Compound & Space group & System & Theory & Remark & Result \\
\hline
tetragonal Al1 Fe2 Zn1(100) slab & I-4m2 & 7.2 Å film & LDA & - & work function 4.74 eV \\
tetragonal In1 Pd2 Si1 Sr1(100) slab & P4/nmm & 4.3 Å film & HISS & doubtful: it includes the strain energy of another functional's geometry & surface energy 0.88 J/m2 \\
rhombohedral Pd4 Pt1 Se8 & R-3m & - & r²SCAN+SOC & doubtful: it includes the strain energy of another functional's geometry & energy of formation -0.27 eV/atom \\
orthorhombic Ag1 Sc1 Se4 Zr1 & Imma & - & r²SCAN & - & lattice constant a 7.923 Å; lattice constant b 7.957 Å; lattice constant c 11.23 Å \\